[r2SCAN+rVV10] Fr2AgAlCl6 (space group Fm-3m): electron effective mass m* = 0.34 m₀
[r2SCAN+rVV10] TbK₃Cl₆ (space group P2₁/c, No. 14): electron effective mass m* = 14.00 m₀
[r2SCAN+rVV10] C₅H₅BrCuN₃O₂ (space group P2₁/c, No. 14): electron effective mass m* = 30.00 m₀
[DFT-r2SCAN] HfSm₂S₅ (space group Pnma, No. 62): electron effective mass m* = 0.65 m₀
[DFT-r2SCAN] CeLi₃Sb₂ (space group P3̄m1, No. 164): electron effective mass m* = 0.41 m₀
[r2SCAN+rVV10] K2AgNbS4 (space group Fddd): electron effective mass m* = 2.60 m₀
[r2SCAN+U] AgV2(PO4)(P2O7) (space group C2/c): electron effective mass m* = 6.20 m₀
[r2SCAN+U] Ba4ScU3O12 (space group C2/m): electron effective mass m* = 3.20 m₀
[r2SCAN+U+rVV10] PuMnCsCl₆ (space group P312, No. 149): electron effective mass m* = 40.00 m₀
[r2SCAN+rVV10] AuSO₄ (space group P1̄, No. 2): electron effective mass m* = 6.30 m₀
[r2SCAN+rVV10] C₁₇H₁₂N₂O (space group P1̄, No. 2): electron effective mass m* = 11.00 m₀
[r2SCAN+U] Nb₂Ti₃Cr₃O₁₆ (space group P1, No. 1): electron effective mass m* = 5.70 m₀